Calculated properties

Si dangling bond (backed by three N) with P in place of the Si near the interface of SiO2 on Si3N4 (model 2), a-Si₃N₄ side of interface 1, d = 2.3 Å
functional: HSE06
remark: one site in one model; a metastable level; the glass itself may hold the carrier; its depth differs with its charge; this method missed its lab check
ε(0/-1) − E_VBM, a-Si₃N₄: 3.50 eV